Relaxed structures from a DFT study of the In vacancy at the In core of the 30° Shockley partial in InP (F-43m)

They can include metastable forms and reference structures, such as a clean host or a free molecule. Learned potentials proposed many of the starting structures, and made any amorphous part.

The defect in the dipole's cell (In287P288, net moment 1 μB), relaxed in r2SCAN:
575
Lattice="22.3452 -20.4671 0.9988 21.172 20.4671 -0.9253 0 0 16.707" pbc="T T T"
P 13.004 9.79 -0.397
P 27.515 9.779 -0.254
In 15.43 10.643 -0.276
In 29.914 10.635 -0.342
P 15.456 13.205 -0.261
P 17.896 6.392 -0.219
P 25.149 6.375 -0.179
In 20.316 7.231 -0.181
In 27.555 7.223 -0.235
P 20.284 9.787 -0.207
In 22.698 10.631 -0.201
P 22.696 13.188 -0.172
In 25.103 14.036 -0.205
In 17.879 14.056 -0.184
P 22.82 2.969 -0.087
In 17.974 3.84 -0.142
In 25.228 3.818 -0.102
P 17.944 16.614 -0.099
P 25.126 16.592 -0.128
In 20.369 17.473 -0.077
In 15.866 0.444 0.043
P 13.526 -0.478 0.141
P 20.555 -0.427 0.057
P 27.959 -0.402 0.102
In 22.965 0.416 0.056
In 20.713 -2.979 0.181
In 30.433 0.462 0.219
In 13.551 -3.034 0.291
In 28.027 -2.957 0.283
P 30.532 -7.225 0.406
P 32.984 -3.716 0.428
In 11.178 -6.567 0.477
In 32.941 -6.284 0.507
P 11.228 -4.05 0.488
P 8.74 -7.288 0.614
In 6.344 -3.008 0.729
In 35.436 -2.784 0.793
P 6.386 -0.444 0.864
In 4.05 0.468 0.979
P 42.917 -0.434 1.076
P 35.318 -0.262 1.059
In 40.507 0.417 1.134
P 4.404 3.002 1.232
In 6.856 3.832 1.298
P 6.92 6.389 1.419
In 35.806 3.886 1.472
P 35.97 6.441 1.534
P 9.973 -0.637 1.626
In 9.358 7.206 1.62
P 33.578 2.752 1.693
P 11.894 2.922 1.719
In 31.166 7.273 1.71
P 31.137 9.823 1.73
In 11.792 10.678 1.671
P 14.245 6.385 1.771
P 28.771 6.391 1.843
P 16.651 9.794 1.823
In 26.314 10.627 1.842
In 14.305 3.828 1.851
In 28.834 3.829 1.913
P 21.528 6.379 1.915
In 16.669 7.235 1.858
In 23.941 7.223 1.908
P 23.905 9.781 1.885
In 19.072 10.639 1.879
P 19.086 13.198 1.904
P 26.305 13.184 1.869
In 21.501 14.049 1.924
P 19.191 2.979 1.968
P 26.436 2.965 1.988
In 21.605 3.823 1.99
P 21.558 16.607 2.006
In 23.969 17.47 1.985
P 24.206 -0.437 2.14
In 12.244 0.41 2.143
In 26.616 0.409 2.117
In 21.925 -16.619 2.226
P 16.958 -0.423 2.193
In 19.363 0.429 2.151
P 19.522 -17.487 2.264
P 22.004 -14.06 2.321
In 24.419 -13.207 2.333
In 22.001 -6.387 2.342
P 21.94 -3.831 2.273
In 17.108 -2.977 2.302
In 24.356 -2.989 2.288
P 31.784 -0.248 2.291
In 17.195 -13.192 2.376
P 17.204 -10.635 2.414
P 24.449 -10.646 2.369
In 19.611 -9.788 2.368
In 26.87 -9.796 2.419
P 19.589 -7.232 2.356
P 26.872 -7.235 2.395
In 14.755 -6.402 2.442
P 14.713 -3.844 2.406
P 29.284 -3.807 2.383
In 31.677 -2.779 2.433
In 29.296 -6.366 2.471
In 9.962 -3.103 2.471
P 31.726 -10.686 2.568
In 12.377 -9.818 2.556
P 12.359 -7.267 2.601
P 34.155 -7.217 2.608
In 7.535 -6.44 2.711
In 36.58 -6.367 2.804
P 7.559 -3.887 2.767
In 7.818 0.429 2.795
P 36.628 -3.807 2.866
In 39.063 -2.974 2.984
In 36.756 0.445 3.047
P 2.953 -0.437 3.084
In 0.559 0.435 3.131
P 39.199 -0.414 3.169
P 8.135 2.929 3.371
P 37.079 2.985 3.498
In 32.404 3.882 3.61
In 34.763 7.261 3.63
In 10.593 3.725 3.746
P 10.585 6.309 3.731
P 32.359 6.436 3.783
In 13.001 7.216 3.84
P 13.004 9.789 3.778
In 29.931 10.649 3.829
In 27.563 7.235 3.929
P 27.527 9.792 3.922
In 15.426 10.651 3.898
P 15.444 13.217 3.905
P 15.531 2.972 3.978
P 30.03 2.977 3.998
In 17.959 3.821 4.039
P 17.89 6.378 3.958
P 25.157 6.378 3.995
In 20.31 7.226 3.996
P 20.285 9.785 3.968
In 22.701 10.635 3.975
P 22.712 13.196 4.002
In 17.87 14.056 3.988
In 25.122 14.052 3.97
P 25.186 16.615 4.045
In 30.143 0.395 4.074
P 22.825 2.971 4.087
In 25.229 3.82 4.064
P 17.929 16.617 4.066
In 20.351 17.472 4.098
P 20.602 -0.433 4.226
In 15.668 0.427 4.243
In 23.003 0.42 4.22
P 23.123 -17.475 4.312
In 18.298 -16.625 4.349
In 25.543 -16.613 4.326
P 27.761 -0.452 4.257
P 25.624 -14.057 4.425
In 20.791 -13.206 4.413
P 23.212 -7.24 4.439
In 18.38 -6.393 4.447
P 18.325 -3.837 4.383
P 25.576 -3.844 4.397
In 20.729 -2.986 4.356
In 28 -2.997 4.43
P 13.226 -0.434 4.368
P 18.385 -14.062 4.45
In 28.049 -13.211 4.498
P 20.813 -10.646 4.454
P 28.088 -10.649 4.519
In 15.999 -9.801 4.512
In 23.227 -9.798 4.453
P 15.977 -7.247 4.512
In 25.632 -6.4 4.469
In 13.478 -2.986 4.473
P 13.599 -10.66 4.611
In 30.515 -9.8 4.635
P 30.527 -7.229 4.58
P 32.962 -3.751 4.563
In 11.115 -6.36 4.663
In 32.945 -6.326 4.672
P 11.059 -3.767 4.681
P 8.735 -7.263 4.79
In 6.431 -3.001 4.897
In 35.404 -2.984 4.965
P 6.727 -0.44 4.987
In 4.279 0.427 5.119
P 42.822 -0.432 5.248
P 35.694 -0.425 5.274
In 40.416 0.437 5.271
P 4.441 2.981 5.397
In 6.88 3.815 5.455
In 33.485 0.653 5.649
In 35.958 3.89 5.608
P 6.931 6.378 5.581
P 35.965 6.439 5.713
P 33.531 3.141 5.817
In 9.362 7.204 5.788
In 11.794 10.671 5.848
P 11.845 2.888 5.927
In 31.156 7.26 5.875
P 31.136 9.813 5.903
In 14.278 3.797 6.04
P 14.232 6.362 5.952
P 28.761 6.393 6.02
In 16.659 7.223 6.032
P 16.646 9.785 5.992
In 26.311 10.621 6.016
P 19.197 2.977 6.141
In 28.818 3.837 6.052
P 21.53 6.377 6.09
In 23.943 7.221 6.08
P 23.903 9.777 6.061
In 19.069 10.634 6.051
P 19.087 13.195 6.07
P 26.298 13.176 6.051
In 21.503 14.048 6.092
In 23.976 17.479 6.141
P 26.426 2.971 6.167
In 21.609 3.822 6.164
P 21.564 16.609 6.166
P 16.978 -0.434 6.29
P 24.177 -0.442 6.34
P 31.345 -0.444 6.292
In 19.375 0.427 6.285
In 26.573 0.42 6.327
P 19.495 -17.479 6.431
In 21.908 -16.617 6.401
P 21.993 -14.059 6.496
In 17.198 -13.192 6.549
In 24.408 -13.202 6.51
P 24.442 -10.644 6.545
In 19.609 -9.792 6.547
P 19.583 -7.235 6.54
In 21.996 -6.392 6.524
P 14.713 -3.856 6.532
P 21.934 -3.836 6.46
In 17.106 -2.986 6.458
In 24.348 -2.994 6.469
P 17.2 -10.636 6.598
In 26.865 -9.803 6.599
P 26.861 -7.243 6.572
In 14.759 -6.412 6.598
In 29.285 -6.393 6.65
P 29.251 -3.83 6.558
In 31.686 -2.98 6.614
In 12.109 0.403 6.565
P 31.727 -10.688 6.742
In 12.374 -9.827 6.688
P 12.36 -7.277 6.69
P 34.156 -7.222 6.789
In 7.529 -6.455 6.898
In 9.928 -3.102 6.911
In 36.586 -6.389 6.993
P 7.529 -3.906 6.988
P 36.629 -3.821 7.075
In 39.074 -2.995 7.163
P 2.977 -0.424 7.166
In 0.573 0.437 7.233
In 7.68 0.445 7.22
P 39.245 -0.434 7.379
In 36.862 0.476 7.438
P 8.09 2.964 7.573
P 9.933 -0.628 7.736
P 37.078 3.015 7.712
In 34.768 7.285 7.817
In 10.561 3.744 7.942
P 10.575 6.322 7.91
In 32.348 3.906 7.957
P 32.361 6.452 7.963
In 12.997 7.216 8.017
P 13.005 9.788 7.956
In 29.915 10.629 8.001
P 17.897 6.391 8.133
In 27.551 7.223 8.112
P 20.283 9.786 8.144
P 27.515 9.778 8.1
In 15.432 10.638 8.073
P 15.459 13.202 8.083
In 25.103 14.036 8.147
P 15.561 2.977 8.152
P 29.994 3.001 8.174
In 17.976 3.839 8.212
In 25.222 3.819 8.249
P 25.147 6.374 8.175
In 20.317 7.23 8.172
In 22.698 10.63 8.151
P 22.695 13.188 8.178
In 17.885 14.047 8.162
P 17.954 16.608 8.238
P 25.126 16.592 8.223
P 22.817 2.968 8.269
In 20.379 17.473 8.27
P 20.549 -0.43 8.413
P 27.794 -0.445 8.427
In 15.868 0.443 8.398
In 22.957 0.415 8.411
In 30.169 0.467 8.366
P 23.128 -17.476 8.472
In 18.321 -16.616 8.536
In 25.553 -16.617 8.482
In 20.71 -2.983 8.534
P 13.528 -0.479 8.496
P 18.385 -14.057 8.629
P 25.627 -14.06 8.59
In 20.794 -13.205 8.592
P 20.815 -10.646 8.632
In 23.229 -9.799 8.633
P 23.215 -7.241 8.616
In 18.366 -6.387 8.626
In 25.634 -6.399 8.648
P 18.301 -3.83 8.563
P 25.579 -3.841 8.574
In 13.552 -3.035 8.645
In 28 -2.997 8.621
In 28.056 -13.226 8.665
P 28.088 -10.66 8.694
In 15.986 -9.792 8.692
P 15.957 -7.235 8.694
P 13.575 -10.627 8.787
In 30.515 -9.81 8.813
P 30.525 -7.237 8.76
In 11.178 -6.569 8.83
P 11.228 -4.052 8.843
P 32.968 -3.76 8.769
In 32.947 -6.345 8.858
P 8.74 -7.293 8.965
In 6.344 -3.009 9.081
In 35.414 -2.956 9.171
P 6.385 -0.444 9.212
In 4.048 0.468 9.323
P 42.923 -0.432 9.411
P 35.628 -0.4 9.531
In 40.523 0.432 9.451
P 4.402 3.002 9.583
In 6.855 3.831 9.651
In 35.949 3.911 9.839
P 6.919 6.387 9.772
P 35.972 6.453 9.893
P 9.972 -0.637 9.98
In 9.358 7.202 9.974
In 11.794 10.664 10.029
P 11.894 2.921 10.073
P 33.536 3.149 10.07
P 14.245 6.384 10.125
In 31.149 7.284 10.061
P 31.134 9.829 10.08
In 14.305 3.827 10.205
P 28.764 6.392 10.2
In 16.669 7.233 10.21
P 16.651 9.792 10.174
P 23.904 9.78 10.239
In 19.072 10.636 10.23
In 26.313 10.626 10.197
P 26.303 13.183 10.223
P 19.193 2.978 10.324
P 26.43 2.968 10.347
In 21.608 3.823 10.349
In 28.819 3.837 10.285
P 21.529 6.378 10.27
In 23.942 7.223 10.265
P 19.087 13.195 10.255
In 21.502 14.048 10.275
In 23.972 17.47 10.336
P 21.56 16.607 10.356
P 16.962 -0.423 10.549
P 24.187 -0.441 10.505
P 31.306 -0.448 10.504
In 12.243 0.41 10.496
In 19.368 0.429 10.511
In 26.584 0.416 10.503
P 19.517 -17.479 10.608
In 21.929 -16.619 10.573
P 21.935 -3.834 10.628
In 24.35 -2.994 10.648
In 33.553 0.674 10.56
P 22 -14.06 10.672
In 17.207 -13.185 10.732
In 24.417 -13.211 10.685
P 24.444 -10.651 10.723
In 19.612 -9.789 10.722
P 19.586 -7.233 10.71
P 26.858 -7.247 10.749
In 21.998 -6.39 10.698
P 29.239 -3.839 10.742
In 17.109 -2.978 10.657
P 17.203 -10.632 10.769
In 26.865 -9.807 10.774
In 14.755 -6.403 10.796
In 29.282 -6.401 10.831
P 14.713 -3.845 10.76
In 9.961 -3.103 10.824
In 31.665 -2.983 10.812
P 31.725 -10.69 10.924
In 12.378 -9.821 10.911
P 12.359 -7.269 10.955
P 34.161 -7.228 10.972
In 7.534 -6.442 11.062
P 7.558 -3.889 11.12
In 7.814 0.429 11.147
In 36.597 -6.406 11.168
P 36.655 -3.844 11.24
In 39.101 -3.011 11.339
P 2.96 -0.436 11.43
P 39.358 -0.458 11.536
In 0.569 0.439 11.473
In 36.991 0.419 11.602
P 8.133 2.928 11.724
P 37.11 2.981 11.887
In 34.783 7.269 12.013
In 10.591 3.724 12.099
P 10.583 6.307 12.086
P 13.003 9.786 12.138
In 32.361 3.993 12.19
P 32.352 6.516 12.153
In 13 7.213 12.196
In 29.93 10.65 12.186
P 15.531 2.972 12.331
P 17.889 6.379 12.312
In 27.563 7.233 12.298
P 20.284 9.786 12.323
P 27.527 9.79 12.277
In 15.429 10.639 12.254
In 22.699 10.636 12.329
P 15.451 13.201 12.271
In 17.877 14.042 12.347
In 25.121 14.053 12.324
P 22.832 2.972 12.447
P 30.028 2.983 12.367
In 17.959 3.822 12.394
In 25.237 3.82 12.439
P 25.158 6.377 12.353
In 20.309 7.227 12.351
P 22.71 13.197 12.356
P 17.942 16.599 12.432
P 25.184 16.616 12.4
In 20.36 17.466 12.455
P 27.759 -0.452 12.624
P 20.612 -0.43 12.589
In 15.668 0.427 12.597
In 23.015 0.421 12.6
In 30.13 0.425 12.618
P 23.122 -17.472 12.662
In 18.334 -16.616 12.717
In 25.544 -16.613 12.677
P 18.327 -3.834 12.738
In 20.731 -2.983 12.714
P 13.226 -0.434 12.722
P 18.391 -14.055 12.809
P 25.625 -14.056 12.778
In 20.8 -13.203 12.77
P 20.815 -10.643 12.809
In 23.23 -9.796 12.809
P 23.212 -7.238 12.793
In 18.383 -6.389 12.803
In 25.632 -6.398 12.828
P 25.576 -3.842 12.754
In 13.478 -2.985 12.826
In 27.999 -3 12.816
In 28.05 -13.211 12.852
P 28.088 -10.649 12.874
In 16.004 -9.795 12.871
P 15.979 -7.243 12.867
P 30.53 -7.228 12.939
P 32.983 -3.75 12.942
P 13.605 -10.654 12.967
In 30.516 -9.801 12.993
In 11.114 -6.358 13.016
In 32.952 -6.334 13.038
P 11.059 -3.766 13.034
P 8.734 -7.261 13.143
In 6.429 -3.001 13.25
In 35.449 -2.988 13.339
P 6.724 -0.44 13.341
In 4.275 0.427 13.474
P 42.878 -0.441 13.607
P 35.829 -0.463 13.704
In 40.494 0.441 13.67
In 33.589 0.667 13.773
P 4.439 2.982 13.75
In 6.879 3.815 13.809
P 6.93 6.378 13.936
In 35.981 3.884 14.024
P 35.981 6.438 14.083
In 9.362 7.206 14.143
P 33.567 3.144 14.242
In 11.792 10.679 14.206
P 11.843 2.887 14.28
P 14.231 6.361 14.306
In 31.151 7.282 14.276
P 31.134 9.83 14.265
In 14.276 3.797 14.394
P 21.53 6.38 14.444
P 28.767 6.386 14.38
In 16.658 7.222 14.387
In 23.942 7.223 14.437
P 16.646 9.783 14.352
P 23.902 9.779 14.414
In 19.068 10.633 14.409
In 26.311 10.623 14.372
P 19.087 13.193 14.435
P 26.297 13.178 14.404
In 21.503 14.048 14.45
P 19.197 2.979 14.495
P 26.447 2.966 14.532
In 21.61 3.825 14.521
In 28.847 3.826 14.472
P 21.564 16.607 14.528
In 23.975 17.479 14.498
P 16.978 -0.432 14.644
In 19.375 0.429 14.641
P 24.223 -0.431 14.711
P 31.468 -0.383 14.684
In 26.639 0.417 14.747
P 19.511 -17.472 14.8
In 21.92 -16.612 14.76
P 21.942 -3.829 14.815
In 17.107 -2.984 14.812
In 24.357 -2.985 14.832
P 22.001 -14.054 14.852
In 17.208 -13.186 14.916
In 24.414 -13.196 14.865
P 24.448 -10.638 14.9
In 19.615 -9.787 14.904
P 19.589 -7.23 14.895
P 26.87 -7.233 14.926
In 22.002 -6.385 14.88
P 14.714 -3.853 14.885
P 29.272 -3.811 14.92
In 12.106 0.403 14.918
P 17.207 -10.631 14.955
In 12.376 -9.82 15.046
In 26.87 -9.794 14.955
P 12.361 -7.271 15.043
In 14.761 -6.408 14.953
In 29.294 -6.374 15.01
In 31.708 -2.931 14.998
P 31.727 -10.687 15.098
P 34.154 -7.215 15.157
In 7.528 -6.454 15.252
P 7.527 -3.905 15.341
In 9.927 -3.101 15.264
In 36.587 -6.388 15.355
P 36.636 -3.836 15.45
In 39.075 -2.995 15.522
P 2.985 -0.425 15.529
In 0.584 0.437 15.611
In 7.676 0.445 15.575
P 39.305 -0.443 15.734
In 36.905 0.41 15.946
P 8.089 2.964 15.926
P 9.931 -0.627 16.09
P 37.099 2.991 16.104
In 34.765 7.295 16.184
In 10.56 3.744 16.295
P 10.575 6.323 16.264
P 32.374 6.436 16.324
In 12.996 7.219 16.371
P 15.56 2.978 16.504
P 30.057 2.988 16.549
In 32.45 3.874 16.477
P 23.132 -17.474 16.833
In 25.555 -16.615 16.839
In 18.31 -16.617 16.909
P 25.63 -14.057 16.945
In 20.8 -13.2 16.95
P 18.304 -3.826 16.916
P 25.604 -3.822 16.927
P 18.397 -14.056 16.989
In 28.058 -13.22 17.02
P 28.092 -10.655 17.048
P 20.824 -10.64 16.987
In 15.989 -9.788 17.048
In 23.236 -9.789 16.988
P 15.96 -7.23 17.047
P 23.227 -7.23 16.97
In 18.369 -6.383 16.98
In 25.647 -6.381 17.004
P 13.579 -10.616 17.14
In 30.517 -9.797 17.167
